First-principles data

Task: estimate the DD-r²SCANH+SOC result for Al4 Br1 I3 O4 in Cm, no. 8 (on the lattice of Sc4O4I3Br).
Answer: calculated band gap 3.78 eV

Q: What does r2SCAN give for TiTaZnC (titanium tantalum zinc carbide) in R3m, no. 160?
A: The E$_{form}$ is -0.55 eV atom⁻¹.

Q: What does r2SCAN give for Li$_{2}$MgI$_{4}$ (lithium magnesium iodide) in C2/m, no. 12?
A: The E$_{form}$ is -1.42 eV atom⁻¹.

Q: What does PET-MAD-S 1.6 (machine-learned potential) give for Al2 As3 In2 P1 in P3m1, no. 156 (+2.4% biaxial strain in the (10-10) plane, other dimensions held) (remark: without LO-TO splitting)?
A: The highest Γ-point phonon frequency is 402 cm-1.